Calculations on PrOF (space group P4/nmm) with MACE-MPA-0 (machine-learned potential) (remark: without LO-TO splitting) yield a top optical phonon of 492 cm-1.
Calculations on Ti3AlC (space group Pm-3m) with PBEsol (remark: without LO-TO splitting) yield a top optical phonon of 709 cm-1.
Calculations on TiMo2Se6 (space group P3m1) with HSE06+D3(BJ) (remark: without LO-TO splitting) yield a top optical phonon of 381 cm-1.
Calculations on PbHg7SSe7 (space group P3m1) with GAM (remark: without LO-TO splitting) yield a top optical phonon of 202 cm-1.